Computed values

SrNb2Se4 (Pbcm) by the study of doping limits (r2SCAN+rVV10, against HSE06's band edges) -> p-type pinning energy relative to the VBM -1.33 eV, depth of the n-type pinning level below the bottom of the conduction band 1.06 eV
Cd2Al6Te11 (C2, no. 5) by the study of doping limits (r2SCAN+rVV10, against HSE06's band edges) -> p-type pinning energy relative to the VBM 0.67 eV, depth of the n-type pinning level below the bottom of the conduction band 0.76 eV, minimum of the electron and hole doping limits 0.67 eV
Hf2N2Te (C2/c, no. 15) by the study of doping limits (r2SCAN, against HSE06's band edges) -> p-type pinning energy relative to the VBM -0.44 eV, depth of the n-type pinning level below the bottom of the conduction band -0.06 eV
Se2S (C2) by the study of doping limits (r2SCAN+rVV10, against HSE06's band edges) -> p-type pinning energy relative to the VBM -0.49 eV